Simulation summary

formula	symmetry	functional	result
InLiN$_{4}$Si$_{2}$	Pc	HSE06	calculated band gap 3.99 eV
AcInNb$_{2}$O$_{7}$	Amm2	HSE06	calculated least direct gap 2.64 eV
kyawthuite (BiSbO4)	C2/c	DD-r2SCANH with spin-orbit coupling	excess of the least direct gap over the band gap by DD-r2SCANH 0.09 eV
Co$_{6}$GdLu$_{2}$	P-1	r2SCAN	volume 15.1 Å³ per atom
TmPtCu3In	P63/mmc	r2SCAN	formation energy -0.41 eV per atom
CaGeSi$_{3}$	R3m	r2SCAN	density 3.03 g/cm³; states at Fermi level 0.05 per eV per atom
Er$_{2}$Mg$_{4}$Yb$_{3}$	I4mm	PBE	formation energy -0.06 eV per atom
Sr5Fe6O18	P-6m2	r2SCAN	formation energy -2.08 eV per atom